At the r2SCAN with a full core hole level, an O atom (neighbours Ga at 1.82 Å (which has 4 O), Ga at 1.89 Å (4 O), Zn at 1.97 Å (4 O)) in amorphous InGaZnO4 of low density (5.53 g/cm³) (defect-free, quenched sample 7, 1 eV broadening, energy scale calibrated to ZnO's measured peak) (remark: not checked against measurements; a learned potential made the glass) shows a σ_abs at the only O K-edge peak of 1.71 Mb.